Computed values

AgBiSTe(100) slab [P4/nmm, no. 129], 11.7 Å slab | DFT (LDA) (remark: doubtful: it includes the strain energy of another functional's geometry) | surface energy per unit area: 0.35 J/m²
Si₅C₃Sn₂ [Cm, no. 8] | MACE-MPA-0 (machine-learned potential) | G_H: 44.97 GPa | isotropic Young's modulus in the Voigt–Reuss–Hill (VRH) scheme: 118.5 GPa | highest Gamma-point phonon wavenumber of the calculated cell: 660.5 cm-1 | VRH Poisson's ratio: 0.318 | theoretical Vickers hardness (H_v, empirical model): 6.790 GPa | isotropic aggregate V_P: 6.318 km/s
Zr₂Ni₂P₃ [P1̄, no. 2], Al substitutional on Ni (site 1 of 2), sublattice concentration 1/8 | PET-OMat-S (machine-learned potential) | substitution energy E_sub: 0.96 eV
Sr₃As₂(100) slab [Immm, no. 71], 9.1 Å slab | HISS+SOC | electron affinity: 2.96 eV
PtCu₃(0001) slab [P6₃/mmc, no. 194], 10.6 Å slab | DFT-PBEsol | surface energy per unit area: 1.70 J/m²
α′-Ga₂S₃ [Cc, no. 9] | DFT (LDA) | calculated largest energy gap near the Fermi level: 1.512 eV | calculated E_LUMO − E_HOMO: 1.512 eV; vs lab value: band gap = 3.2 eV
CaRuFeSi₂ [I4̄m2, no. 119] | DFT-r2SCAN | lattice constant a: 4.070 angstrom | lattice parameter c: 9.700 angstrom
AlB4N4P [Cm] | DFT-r2SCAN | average distance d_avg from B to the 3 nearest atoms: 1.646 angstrom | average distance d_avg from Al to the 3 nearest atoms: 1.850 angstrom